DFT results

According to GGA-PBEsol, an erbium atom occupying an yttrium lattice site in YVGe (space group No. 129) (1 in 8) has a unit cell dimension a of 3.861 angstrom, a c of 7.583 angstrom, an average distance from the impurity site to the 4 nearest atoms of 2.868 angstrom and a relative change in volume per atom of -0.056 %.

According to r²SCAN, laurionite-type BaHOI has a unit cell dimension a of 8.048 angstrom, a lattice parameter b of 4.510 angstrom and a c of 11.22 angstrom.

At the r²SCAN level, a silver atom occupying a gold lattice site in A15 Ta3Au (1 in 8) shows a unit cell dimension a of 5.211 angstrom, an average distance from the impurity site to the 12 nearest atoms of 2.906 angstrom and a relative change in volume per atom of 0.006 %.

According to r²SCAN, Ti5Ni5Ge6 (space group No. 6) has a unit cell dimension a of 6.928 angstrom, a lattice parameter b of 5.045 angstrom and a c of 7.275 angstrom.

At the r²SCAN level, a tungsten atom occupying a niobium lattice site in NbVSb4 (space group No. 8) (1 in 6) shows a unit cell dimension a of 10.14 angstrom, a lattice parameter b of 3.647 angstrom, a c of 8.207 angstrom, an average distance from the impurity site to the 9 nearest atoms of 2.889 angstrom and a relative change in volume per atom of -0.568 %.

At the GGA-PBEsol level, a slab model of the (001) surface of Mg6Pt5Ag (about 14 Å thick ({101} on the underlying tetragonal axes)) shows a unit cell dimension a of 4.650 angstrom, a lattice parameter b of 5.901 angstrom, an avg. NN distance rNN of 2.693 angstrom and an out-of-plane distance between the outermost atoms of 11.75 angstrom.

At the r²SCAN level, Au substituting for Cd in BeCd4Te5 (space group I-4) (1 in 12) shows a unit cell dimension a of 10.00 angstrom, a c of 6.368 angstrom, an average distance from the impurity site to the 4 nearest atoms of 2.741 angstrom and a relative change in volume per atom of -1.157 %.

At the r²SCAN level, Nb5WCN5 (space group No. 8) shows a unit cell dimension a of 12.28 angstrom, a lattice parameter b of 2.963 angstrom and a c of 7.574 angstrom.

At the r²SCAN level, Ta2NbC3 (space group Cmcm) shows a unit cell dimension a of 4.466 angstrom, a lattice parameter b of 13.46 angstrom, a c of 4.466 angstrom, a density ρ of 12.15 g cm⁻³, an avg. NN distance rNN of 2.226 angstrom and a shortest interatomic contact of 2.220 angstrom.

At the GGA-PBEsol level, TiVN (space group No. 156) shows a unit cell dimension a of 2.897 angstrom, a c of 4.574 angstrom, a density ρ of 5.634 g cm⁻³, an avg. NN distance rNN of 2.019 angstrom and a shortest interatomic contact of 2.003 angstrom.

At the r²SCAN level, Ge substituting for Al (4-fold site) in CaAgAl6 (space group P4/mmm) (1 in 24) shows a unit cell dimension a of 4.294 angstrom, a c of 8.668 angstrom, an average distance from the impurity site to the 4 nearest atoms of 2.635 angstrom and a relative change in volume per atom of 0.421 %.

According to r²SCAN, a tungsten atom occupying a titanium lattice site (site 2 of 2) in Ta5Ti3C8 (space group No. 21) (1 in 6) has a unit cell dimension a of 6.245 angstrom, a lattice parameter b of 8.833 angstrom, a c of 6.246 angstrom, an average distance from the impurity site to the 6 nearest atoms of 2.201 angstrom and a relative change in volume per atom of 0.035 %.

At the r²SCAN level, Rh7Ni2 (space group No. 162) shows a unit cell dimension a of 4.601 angstrom and a c of 6.484 angstrom.

At the r²SCAN level, Ru2Co2CuAl5 (space group No. 123) shows a unit cell dimension a of 2.959 angstrom, a c of 14.24 angstrom, a density ρ of 6.903 g cm⁻³, an avg. NN distance rNN of 2.512 angstrom and a shortest interatomic contact of 2.497 angstrom.

At the r²SCAN level, a silver atom occupying an iridium lattice site in IrGe4 (space group No. 152) (1 in 6) shows a unit cell dimension a of 6.255 angstrom, a c of 7.871 angstrom, an average distance from the impurity site to the 8 nearest atoms of 2.694 angstrom and a relative change in volume per atom of 1.492 %.

At the HSE level, a selenium atom occupying a fluorine lattice site in K3H2F (space group No. 71) (1 in 5) shows a unit cell dimension a of 4.067 angstrom, a lattice parameter b of 5.687 angstrom, a c of 11.90 angstrom, an average distance from the impurity site to the 6 nearest atoms of 3.122 angstrom and a relative change in volume per atom of 7.295 %.

At the r²SCAN level, a lead atom occupying an arsenic lattice site in MnPd5As (space group No. 123) (1 in 4) shows a unit cell dimension a of 3.984 angstrom, a c of 7.058 angstrom, an average distance from the impurity site to the 8 nearest atoms of 2.640 angstrom and a relative change in volume per atom of 2.789 %.

At the r²SCAN level, a chlorine atom occupying a nitrogen lattice site (site 2 of 2) in Al8C3N4 (space group No. 166) (1 in 12) shows a unit cell dimension a of 3.246 angstrom, a c of 56.12 angstrom, an average distance from the impurity site to the 4 nearest atoms of 2.407 angstrom and a relative change in volume per atom of 3.443 %.

According to r²SCAN, V3Ga2C (space group P4132) has a unit cell dimension a of 6.603 angstrom.

At the r²SCAN level, a scandium atom occupying a germanium lattice site in Ti5Ge3 (space group No. 193) (1 in 12) shows a unit cell dimension a of 7.589 angstrom, a c of 5.212 angstrom, an average distance from the impurity site to the 11 nearest atoms of 2.815 angstrom and a relative change in volume per atom of 1.656 %.

According to r²SCAN, Mg6ZnGa (space group Amm2) has a unit cell dimension a of 4.858 angstrom, a lattice parameter b of 6.388 angstrom and a c of 10.40 angstrom.

According to GGA-PBEsol, BaPdSbO6 (space group No. 149) has a unit cell dimension a of 5.253 angstrom, a c of 5.769 angstrom, a density ρ of 5.558 g cm⁻³, an avg. NN distance rNN of 2.053 angstrom and a shortest interatomic contact of 1.972 angstrom.

At the r²SCAN level, a cadmium atom occupying an indium lattice site in La4AuAg2In (space group No. 166) (1 in 4) shows a unit cell dimension a of 5.425 angstrom, a c of 26.55 angstrom, an average distance from the impurity site to the 14 nearest atoms of 3.524 angstrom and a relative change in volume per atom of -0.158 %.

At the r²SCAN level, a hafnium atom occupying a zirconium lattice site (next to 1 N) in Zr2Nb2CN (space group No. 99) (12.5% Hf) shows a unit cell dimension a of 3.155 angstrom, a c of 9.119 angstrom, an average nearest-neighbor distance at the doped site of 2.235 angstrom and a relative change in volume per atom of -0.216 %.